lonsdaleite elemental silicon (10-10) surface
functional: DFT (r2SCAN)
surface formation energy: 1.36 J m-2
experimental value: Si (Fd-3m): surface energy 1.23 J/m² ({111} implied)

Sc4Ti2Cu8Be12Zn3 (I4/mmm), (110) surface
functional: DFT (r2SCAN)
surface formation energy: 2.01 J m-2

Ba₃F₃N (10-1) surface (No. 11)
functional: DFT (r2SCAN)
surface formation energy: 0.25 J m-2

Cd₂In₄Li₃NaS₁₀ (10-1) surface (No. 4)
functional: r²SCAN+rVV10
surface formation energy: 0.55 J m-2